Co₇Fe [P6̄m2, hexagonal] by MEAM (force field) -> C44 62.96 GPa, Poisson's ratio (Voigt–Reuss–Hill average) 0.331, aggregate compressional wave velocity V_P 5.958 km/s, polycrystalline transverse sound velocity 2.992 km/s, elastic-constant Debye temperature T_D 446.8 K
InTi₃ [P4/mmm, tetragonal] by HISS (remark: doubtful: the cell is unstable against strain in DFT) -> C44 125.4 GPa, Poisson's ratio (Voigt–Reuss–Hill average) 0.281, aggregate compressional wave velocity V_P 5.964 km/s, polycrystalline transverse sound velocity 3.293 km/s, elastic-constant Debye temperature T_D 418.0 K
PtCs₂TeO₆ [P3̄m1, trigonal] by PET-OMAD-S (machine-learned potential) -> C44 3.70 GPa, Poisson's ratio (Voigt–Reuss–Hill average) 0.308
ZrCr₄Se₈ [P3̄m1, trigonal] by SevenNet-l3i5 (machine-learned potential) -> C44 30.12 GPa, Poisson's ratio (Voigt–Reuss–Hill average) 0.268, aggregate compressional wave velocity V_P 4.001 km/s, polycrystalline transverse sound velocity 2.253 km/s, elastic-constant Debye temperature T_D 269.4 K
GaMn₂AgSe₄ [I4̄2m, tetragonal] by PET-OMat-S (machine-learned potential) (remark: not the ground state) -> C44 21.49 GPa, Poisson's ratio (Voigt–Reuss–Hill average) 0.357, aggregate compressional wave velocity V_P 3.799 km/s, polycrystalline transverse sound velocity 1.789 km/s, elastic-constant Debye temperature T_D 203.3 K
Pt2AgCu3 [P4/mmm] by EAM (force field) -> C44 72.34 GPa, Poisson's ratio (Voigt–Reuss–Hill average) 0.350, aggregate compressional wave velocity V_P 3.888 km/s, polycrystalline transverse sound velocity 1.865 km/s, elastic-constant Debye temperature T_D 262.7 K
Bi₂AsTe [R3̄m, rhombohedral] by PET-OMat-S (machine-learned potential) -> C44 27.40 GPa, Poisson's ratio (Voigt–Reuss–Hill average) 0.394, aggregate compressional wave velocity V_P 2.891 km/s, polycrystalline transverse sound velocity 1.209 km/s, elastic-constant Debye temperature T_D 130.5 K
Al₅Pt [P3̄m1, trigonal] by MACE-MPA-0 (machine-learned potential) -> C44 33.12 GPa, Poisson's ratio (Voigt–Reuss–Hill average) 0.365, aggregate compressional wave velocity V_P 4.769 km/s, polycrystalline transverse sound velocity 2.196 km/s, elastic-constant Debye temperature T_D 291.1 K
SrBaTe₂ [P4/mmm, tetragonal] by PET-OMAD-S (machine-learned potential) -> C44 11.21 GPa, Poisson's ratio (Voigt–Reuss–Hill average) 0.262, aggregate compressional wave velocity V_P 3.299 km/s, polycrystalline transverse sound velocity 1.875 km/s, elastic-constant Debye temperature T_D 182.6 K
Al₅Pt₂Co [I4/mmm, tetragonal] by MACE-MPA-0 (machine-learned potential) -> C44 70.00 GPa, Poisson's ratio (Voigt–Reuss–Hill average) 0.322, aggregate compressional wave velocity V_P 5.156 km/s, polycrystalline transverse sound velocity 2.641 km/s, elastic-constant Debye temperature T_D 362.6 K
CrCo8 [I4/mmm] by SevenNet-0 (machine-learned potential) -> C44 85.26 GPa, Poisson's ratio (Voigt–Reuss–Hill average) 0.299, aggregate compressional wave velocity V_P 4.690 km/s, polycrystalline transverse sound velocity 2.513 km/s, elastic-constant Debye temperature T_D 379.5 K
Cu₂Pt₃Al₂ [R3m, rhombohedral] by PET-OMat-S (machine-learned potential) -> C44 51.45 GPa, Poisson's ratio (Voigt–Reuss–Hill average) 0.349, aggregate compressional wave velocity V_P 4.334 km/s, polycrystalline transverse sound velocity 2.087 km/s, elastic-constant Debye temperature T_D 287.1 K
CuPtSrGe₂ [I4̄m2, tetragonal] by MACE-MPA-0 (machine-learned potential) -> C44 17.91 GPa, Poisson's ratio (Voigt–Reuss–Hill average) 0.356, aggregate compressional wave velocity V_P 3.516 km/s, polycrystalline transverse sound velocity 1.660 km/s, elastic-constant Debye temperature T_D 206.0 K
Al₃Ni₃Si [R3̄m, rhombohedral] by PET-OMat-S (machine-learned potential) -> C44 69.61 GPa, Poisson's ratio (Voigt–Reuss–Hill average) 0.275, aggregate compressional wave velocity V_P 6.943 km/s, polycrystalline transverse sound velocity 3.867 km/s, elastic-constant Debye temperature T_D 545.2 K
Zn₃Hg₂Se₄Te [R3m, rhombohedral] by SevenNet-l3i5 (machine-learned potential) -> C44 14.33 GPa, Poisson's ratio (Voigt–Reuss–Hill average) 0.344, aggregate compressional wave velocity V_P 3.355 km/s, polycrystalline transverse sound velocity 1.636 km/s, elastic-constant Debye temperature T_D 181.0 K
Mn₅Ba₅O₁₃ [P4/m, tetragonal] by PET-OMat-S (machine-learned potential) -> C44 75.14 GPa, Poisson's ratio (Voigt–Reuss–Hill average) 0.259, aggregate compressional wave velocity V_P 5.484 km/s, polycrystalline transverse sound velocity 3.128 km/s, elastic-constant Debye temperature T_D 425.0 K